With r²SCAN+rVV10, we obtain for TlNb₂S₄ (space group #166) a volume of 20.9 Å³/atom.
Calculations on KInSe (space group #186) with r²SCAN+rVV10 yield a volume of 32.6 Å³/atom.
With r²SCAN, we obtain for GeSi4C5 (space group I-4) a volume of 10.6 Å³/atom.
With r²SCAN+rVV10, we obtain for K₃AsTe₃ (space group #198) a volume of 38.5 Å³/atom.
With r²SCAN, we obtain for BaFeNiCuGe2 (space group P-6m2) a volume of 18.7 Å³/atom.
With r²SCAN, we obtain for Ti₁₈N₁₁ (space group #143) (spin-unpolarized) a volume of 11.5 Å³/atom.
With r²SCAN, we obtain for Ca₄Nb₂O₉ (space group #14) a volume of 12.8 Å³/atom.
Calculations on CsCrTe (space group #129) with r²SCAN+rVV10 yield a volume of 33.3 Å³/atom.
Calculations on CuSc₃O₆ (space group #146) with r²SCAN yield a volume of 11.1 Å³/atom.
Calculations on Ca₅Pt₂ (space group #15) with r²SCAN yield a volume of 29.0 Å³/atom.
With r²SCAN, we obtain for Nb₁₆Co₁₅Ge₁₆ (space group #217) a volume of 15.4 Å³/atom.
Calculations on Zn₂Sn₂SbP₃ (space group #5) with r²SCAN+rVV10 yield a volume of 24.3 Å³/atom.